DFT results

Formula & Case & Functional & Remark & Result \\
\hline
amorphous SiO2 film surface carrying 4.1 fluorine atoms per nm² & etch step (*O)SiF3 + F(g) → *O• + SiF4(g) (F• breaking the last Si-O back bond, from the Si side; once the site has reacted with 1 HF), at a site where one Si atom starts bonded to F at 1.56, F at 1.56, F at 1.57, O at 1.60 Å, 1.45 nm² cell & transition-state theory on HSE06-D3(BJ)//r2SCAN+rVV10 & this method missed its lab check on barriers; one patch of a glass that a learned potential made; one site of one small amorphous model; semilocal DFT tends to lower or remove radicals' barriers; the surface is metastable, as it has a lower form & common logarithm of the reaction frequency per free site in s⁻¹ at 25 °C, gas supplied at 1 Torr 4.3; common logarithm of the reaction frequency per free site in s⁻¹ at 250 °C, gas supplied at 1 Torr 4.2; common logarithm of the reaction frequency per free site in s⁻¹ at 600 °C, gas supplied at 1 Torr 4.2 \\
a-HfO2 surface, OH coverage 6.7 nm⁻² & reaction O-Hf(C5H5)(NMe2)2* + H2O → O-Hf(C5H5)(NMe2)(OH)* + HNMe2 (co-reactant's ligand exchange; following O-H* + HfCp(NMe2)3 → O-Hf(C5H5)(NMe2)2* + HNMe2; the grafted Hf is bonded to one O and one OH of the surface), 1.19 nm² cell & transition-state theory on r2SCAN+rVV10 & this method missed its lab check on barriers; a higher saddle may lie on the way; one patch of a glass that a learned potential made; the barrier may be largely the molecule's release from another site & log10 of the number of barrier crossings per second per free site from the gas at 1 Torr, 200 °C 3.5; log10 of the number of barrier crossings per second per free site from the gas at 1 Torr, 300 °C 3.3; log10 of the number of barrier crossings per second per free site from the gas at 1 Torr, 400 °C 3.2; log10 of the rate constant in s⁻¹ from the adsorbed state at 100 °C 3.1; log10 of the rate constant in s⁻¹ from the adsorbed state at 200 °C 5.1; log10 of the rate constant in s⁻¹ from the adsorbed state at 300 °C 6.4 \\
AlN(10-10) surface terminated by one OH per top-layer Al and one H per top-layer N & reaction O-H* + Si2Cl6 → O-Si(SiCl3)Cl2* + HCl (first ligand exchange; SiCl3 = trichlorosilyl), 0.93 nm² cell & transition-state theory on HSE06-D3(BJ)//r2SCAN+rVV10 & r2SCAN+rVV10 missed its lab check on barriers; a barrierless path may exist; a lower path may exist & log10 of the number of barrier crossings per second per free site from the gas at 1 Torr, 100 °C 3.4; log10 of the number of barrier crossings per second per free site from the gas at 1 Torr, 200 °C 2.5; log10 of the number of barrier crossings per second per free site from the gas at 1 Torr, 300 °C 2.0; log10 of the number of barrier crossings per second per free site from the gas at 1 Torr, 400 °C 1.6; log10 of the rate constant in s⁻¹ from the adsorbed state at 100 °C 5.9; log10 of the rate constant in s⁻¹ from the adsorbed state at 200 °C 7.1 \\
GaAs(110) (clean surface) & etch step *AsH + HCl(g) → Cl (on 1 Ga) + *AsH-H (HCl splitting its H-Cl bond; once the site has reacted with 1 HCl), 1.35 nm² cell & transition-state theory on HSE06-D3(BJ)//r2SCAN+rVV10 & not checked against measurements; a barrierless path may exist & decadic logarithm of the barrier-crossing frequency per vacant site in s⁻¹ from the gas at 1 Torr and 250 °C 1.8; decadic logarithm of the barrier-crossing frequency per vacant site in s⁻¹ from the gas at 1 Torr and 600 °C 2.4; log10 of the rate constant in s⁻¹ for reaction from the adsorbed state at 25 °C -1.6; log10 of the rate constant in s⁻¹ for reaction from the adsorbed state at 250 °C 4.7; log10 of the rate constant in s⁻¹ for reaction from the adsorbed state at 600 °C 8.2 \\
H/Si0.5Ge0.5(100)-(2×1) at a coverage of one H on each dimer atom & etch step (*Ge)2(*GeH)SiH + HCl(g) → (*Ge)(*GeH)SiHCl + *GeH (HCl breaking the Si-Ge back bond), at the Si that starts bonded to H at 1.49, Ge at 2.38, Ge at 2.39 and Ge at 2.45 Å, whose 2.38 Å bond breaks, 1.22 nm² cell & transition-state theory on HSE06-D3(BJ)//r2SCAN+rVV10 with a ωB97M-V cluster correction & r2SCAN+rVV10 missed its lab check on barriers; a lower path may exist; one random arrangement of the alloy & decadic logarithm of the barrier-crossing frequency per vacant site in s⁻¹ from the gas at 1 Torr and 25 °C -19.5; decadic logarithm of the barrier-crossing frequency per vacant site in s⁻¹ from the gas at 1 Torr and 250 °C -9.7; decadic logarithm of the barrier-crossing frequency per vacant site in s⁻¹ from the gas at 1 Torr and 600 °C -4.4; log10 of the rate constant in s⁻¹ for reaction from the adsorbed state at 25 °C -13.5; log10 of the rate constant in s⁻¹ for reaction from the adsorbed state at 250 °C -2.5 \\
(100)-oriented β-ZrF4 surface & ligand transfer F* + HBr → Br* + HF, which hands Br to a top Zr atom (originally bonded to 6 F), 1.54 nm² cell & transition-state theory on rev-vdW-DF2//r2SCAN+rVV10 & r2SCAN+rVV10 missed its lab check on barriers; a barrierless path may exist; the products lie above the transition state & common logarithm of the reaction frequency per free site in s⁻¹ at 150 °C, gas supplied at 1 Torr 1.1; common logarithm of the reaction frequency per free site in s⁻¹ at 250 °C, gas supplied at 1 Torr 1.3; common logarithm of the reaction frequency per free site in s⁻¹ at 350 °C, gas supplied at 1 Torr 1.4; log10 of the rate constant (s⁻¹) from the adsorbed state at 150 °C 6.9; log10 of the rate constant (s⁻¹) from the adsorbed state at 250 °C 8.0; log10 of the rate constant (s⁻¹) from the adsorbed state at 350 °C 8.7 \\
LiF(100) & ligand transfer F* + SiBr4 → Br* + SiFBr3, which hands Br to a top Li atom (originally bonded to 5 F), 1.18 nm² cell & transition-state theory on rev-vdW-DF2//r2SCAN+rVV10 & r2SCAN+rVV10 missed its lab check on barriers; the saddle may be that of another motion & common logarithm of the reaction frequency per free site in s⁻¹ at 150 °C, gas supplied at 1 Torr -7.6; common logarithm of the reaction frequency per free site in s⁻¹ at 250 °C, gas supplied at 1 Torr -6.1; common logarithm of the reaction frequency per free site in s⁻¹ at 350 °C, gas supplied at 1 Torr -5.0; log10 of the rate constant (s⁻¹) from the adsorbed state at 150 °C 0.9; log10 of the rate constant (s⁻¹) from the adsorbed state at 250 °C 3.1; log10 of the rate constant (s⁻¹) from the adsorbed state at 350 °C 4.5 \\
otherwise saturated Cl/Si(001)-(2×1) surface & reaction GeH3SiH3(g) → GeH3* + SiH3* (dissociative adsorption) at the two atoms of one dimer (bare Si and bare Si), 2.36 nm² cell & transition-state theory on RPBE//r2SCAN+rVV10 & r2SCAN+rVV10 missed its lab check on barriers; a lower path may exist & log10 of the number of barrier crossings per second per free site from the gas at 1 Torr and 400 °C -7.8; log10 of the number of barrier crossings per second per free site from the gas at 1 Torr and 600 °C -5.6; log10 of the number of barrier crossings per second per free site from the gas at 1 Torr and 800 °C -4.1; log10 of the number of barrier crossings per second per free site from the gas at 1 Torr and 1000 °C -3.1 \\
(111)B-oriented InAs with a clean 2×2 surface & reaction Si2H6(g) → SiH3* + SiH3* (dissociative adsorption) at two atoms of one trimer (bare As and bare As), 1.92 nm² cell & transition-state theory on RPBE//r2SCAN+rVV10 & r2SCAN+rVV10 missed its lab check on barriers & log10 of the number of barrier crossings per second per free site from the gas at 1 Torr, 400 °C -12.2; log10 of the number of barrier crossings per second per free site from the gas at 1 Torr, 550 °C -9.5; log10 of the number of barrier crossings per second per free site from the gas at 1 Torr, 700 °C -7.5 \\
a-Si3N4 with 4.3 NH2/nm² and 4.3 NH/nm² & etch step (*N)SiF3 + HF(g) → *NH + SiF4(g) (HF breaking the last Si-N back bond, with a neighbouring group of the surface as the proton's relay; once the site has reacted with 2 HF), at the Si that starts bonded to F at 1.58, F at 1.58, F at 1.58 and N at 1.67 Å, whose 1.67 Å bond breaks, 1.16 nm² cell & transition-state theory on r2SCAN+rVV10 & this method missed its lab check on barriers; a higher saddle may lie on the way; its edge-sharing tetrahedra may be unusually reactive; one patch of a glass that a learned potential made; one site of one small amorphous model; the surface is metastable, as it has a lower form & decadic logarithm of the barrier-crossing frequency per vacant site in s⁻¹ from the gas at 1 Torr and 250 °C -11.9; decadic logarithm of the barrier-crossing frequency per vacant site in s⁻¹ from the gas at 1 Torr and 600 °C -6.1; common logarithm of the rate constant in s⁻¹ at 25 °C for barrier crossing from an intermediate -28.0; common logarithm of the rate constant in s⁻¹ at 250 °C for barrier crossing from an intermediate -10.3; common logarithm of the rate constant in s⁻¹ at 600 °C for barrier crossing from an intermediate -0.9 \\
Ge(110), with one H on each top Ge atom & etch step (*Ge)(*GeH)2Ge• + COF2(g) → (*Ge)(*GeH)2GeF + COF(g) (the dangling bond taking F from COF2), 1.36 nm² cell & transition-state theory on rev-vdW-DF2//r2SCAN+rVV10 & r2SCAN+rVV10 missed its lab check on barriers; semilocal DFT tends to lower or remove radicals' barriers & decadic logarithm of the barrier-crossing frequency per vacant site in s⁻¹ from the gas at 1 Torr and 25 °C -12.5; decadic logarithm of the barrier-crossing frequency per vacant site in s⁻¹ from the gas at 1 Torr and 250 °C -5.8; decadic logarithm of the barrier-crossing frequency per vacant site in s⁻¹ from the gas at 1 Torr and 600 °C -2.0; log10 of the rate constant in s⁻¹ for reaction from the adsorbed state at 25 °C -4.4; log10 of the rate constant in s⁻¹ for reaction from the adsorbed state at 250 °C 3.0 \\
clean AlAs(001)-c(4×4)β & reaction GaCl3(g) → GaCl2* + Cl* (dissociative adsorption) at the two atoms of one dimer (bare As and bare As), the dimer is the middle one of its block, 1.28 nm² cell & transition-state theory on HSE06-D3(BJ)//r2SCAN+rVV10 & r2SCAN+rVV10 missed its lab check on barriers & log10 of the number of barrier crossings per second per free site from the gas at 1 Torr and 400 °C -2.2; log10 of the number of barrier crossings per second per free site from the gas at 1 Torr and 550 °C -1.4; log10 of the number of barrier crossings per second per free site from the gas at 1 Torr and 700 °C -0.8; log10 of the rate constant (s⁻¹) for reaction from the adsorbed state at 400 °C 0.9; log10 of the rate constant (s⁻¹) for reaction from the adsorbed state at 550 °C 3.1; log10 of the rate constant (s⁻¹) for reaction from the adsorbed state at 700 °C 4.6 \\
(111) CaF2 & ligand transfer F* + SiCl2(CH3)2 → Cl* + SiFCl(CH3)2, which hands Cl to a top Ca atom (originally bonded to 7 F), 1.52 nm² cell & transition-state theory on r2SCAN+rVV10 & this method missed its lab check on barriers; a lower path may exist & common logarithm of the reaction frequency per free site in s⁻¹ at 150 °C, gas supplied at 1 Torr -0.8; common logarithm of the reaction frequency per free site in s⁻¹ at 250 °C, gas supplied at 1 Torr -0.7; common logarithm of the reaction frequency per free site in s⁻¹ at 350 °C, gas supplied at 1 Torr -0.5; log10 of the rate constant (s⁻¹) from the adsorbed state at 150 °C 6.0; log10 of the rate constant (s⁻¹) from the adsorbed state at 250 °C 7.1; log10 of the rate constant (s⁻¹) from the adsorbed state at 350 °C 7.8 \\
clean InN (10-10) facet & reaction C3H8(g) → CH(CH3)2* + H* (dissociative adsorption; CH(CH3)2 goes to the In atom and H to the N atom) at two top atoms that face each other across a trough (bare In and bare N), 1.61 nm² cell & transition-state theory on rev-vdW-DF2//r2SCAN+rVV10 & r2SCAN+rVV10 missed its lab check on barriers & log10 of the number of barrier crossings per second per free site from the gas at 1 Torr, 400 °C -1.2; log10 of the number of barrier crossings per second per free site from the gas at 1 Torr, 550 °C -0.7; log10 of the number of barrier crossings per second per free site from the gas at 1 Torr, 700 °C -0.2; log10 of the rate constant in s⁻¹ from the adsorbed state at 400 °C 7.2; log10 of the rate constant in s⁻¹ from the adsorbed state at 550 °C 8.1; log10 of the rate constant in s⁻¹ from the adsorbed state at 700 °C 8.7 \\
hydroxylated rutile SnO2(110), with 4.7 terminal OH and 4.7 bridging OH per nm² & reaction O-H* + SnH4 → O-SnH3* + H2 (first ligand exchange), 1.29 nm² cell & transition-state theory on ωB97M-V//r2SCAN+rVV10 & r2SCAN+rVV10 missed its lab check on barriers; sensitive to the slab's thickness & log10 of the number of barrier crossings per second per free site from the gas at 1 Torr, 100 °C -9.8; log10 of the number of barrier crossings per second per free site from the gas at 1 Torr, 200 °C -7.3; log10 of the number of barrier crossings per second per free site from the gas at 1 Torr, 300 °C -5.6; log10 of the number of barrier crossings per second per free site from the gas at 1 Torr, 400 °C -4.4; log10 of the rate constant in s⁻¹ from the adsorbed state at 100 °C -3.6; log10 of the rate constant in s⁻¹ from the adsorbed state at 200 °C -0.3 \\
hydroxylated anatase TiO2(001), with 4.7 terminal OH per nm² & reaction OH* + H2S → SH* + H2O (surface group's replacement), 1.28 nm² cell & transition-state theory on RPBE//r2SCAN+rVV10 & not checked against measurements & log10 of the number of barrier crossings per second per free site from the gas at 1 Torr, 100 °C -13.5; log10 of the number of barrier crossings per second per free site from the gas at 1 Torr, 200 °C -10.2; log10 of the number of barrier crossings per second per free site from the gas at 1 Torr, 300 °C -8.0; log10 of the number of barrier crossings per second per free site from the gas at 1 Torr, 400 °C -6.5 \\
monolayer WSe2 & etch step ClF3(g) → ClF2 (near the surface, with no covalent bond to it) + F (on 1 Se), where the ClF2 is held as an anion (ClF3 breaking its Cl-F bond), 1.51 nm² cell & transition-state theory on RPBE//r2SCAN+rVV10 & not checked against measurements & decadic logarithm of the barrier-crossing frequency per vacant site in s⁻¹ from the gas at 1 Torr and 25 °C 1.0; decadic logarithm of the barrier-crossing frequency per vacant site in s⁻¹ from the gas at 1 Torr and 250 °C 1.5; decadic logarithm of the barrier-crossing frequency per vacant site in s⁻¹ from the gas at 1 Torr and 600 °C 2.0 \\
unpassivated NiO(100) surface & etch step CH3F(g) → CH3 (on 1 Ni) + F (on 1 Ni) (CH3F breaking its C-F bond), 1.38 nm² cell & transition-state theory on r2SCAN+rVV10 & not checked against measurements; no Hubbard U & common logarithm of the reaction frequency per free site in s⁻¹ at 25 °C, gas supplied at 1 Torr -20.8; common logarithm of the reaction frequency per free site in s⁻¹ at 250 °C, gas supplied at 1 Torr -10.3; common logarithm of the reaction frequency per free site in s⁻¹ at 600 °C, gas supplied at 1 Torr -4.4; log10 of the rate constant (s⁻¹) from the adsorbed state at 25 °C -17.8; log10 of the rate constant (s⁻¹) from the adsorbed state at 250 °C -4.2; log10 of the rate constant (s⁻¹) from the adsorbed state at 600 °C 3.1 \\
otherwise H-passivated 3C-SiC(001)-2×1 & reaction SiCl3CH3(g) → SiCl2CH3* + Cl* (dissociative adsorption) at the two atoms of one dimer (bare Si and bare Si), 1.52 nm² cell & transition-state theory on RPBE//r2SCAN+rVV10 & r2SCAN+rVV10 missed its lab check on barriers & log10 of the number of barrier crossings per second per free site from the gas at 1 Torr, 1100 °C -1.8; log10 of the number of barrier crossings per second per free site from the gas at 1 Torr, 1350 °C -1.3; log10 of the number of barrier crossings per second per free site from the gas at 1 Torr, 1600 °C -0.9 \\
H/Ge(001)-(2×1), H-covered everywhere but the reaction site & reaction Si3H8(g) → Si2H5* + SiH3* (dissociative adsorption; Si2H5 goes to the Ge atom and SiH3 to the Sn atom) at neighbouring atoms of two dimers in one row (bare Ge and bare Sn), 2.56 nm² cell & transition-state theory on RPBE//r2SCAN+rVV10 & r2SCAN+rVV10 missed its lab check on barriers; a lower path may exist & log10 of the number of barrier crossings per second per free site from the gas at 1 Torr, 300 °C -9.4; log10 of the number of barrier crossings per second per free site from the gas at 1 Torr, 400 °C -8.0; log10 of the number of barrier crossings per second per free site from the gas at 1 Torr, 500 °C -7.0 \\
(0001) LaF3 & ligand transfer F* + SiF2Cl2 → Cl* + SiF3Cl, which hands Cl to a top La atom (originally bonded to 9 F), 1.33 nm² cell & transition-state theory on ωB97M-V//r2SCAN+rVV10 & r2SCAN+rVV10 missed its lab check on barriers; a higher saddle may lie on the way; other bonds change too; the saddle covers only a later part of the step & common logarithm of the reaction frequency per free site in s⁻¹ at 250 °C, gas supplied at 1 Torr 4.0; common logarithm of the reaction frequency per free site in s⁻¹ at 350 °C, gas supplied at 1 Torr 3.4; log10 of the rate constant (s⁻¹) from the adsorbed state at 150 °C 7.2; log10 of the rate constant (s⁻¹) from the adsorbed state at 250 °C 8.3; log10 of the rate constant (s⁻¹) from the adsorbed state at 350 °C 9.0 \\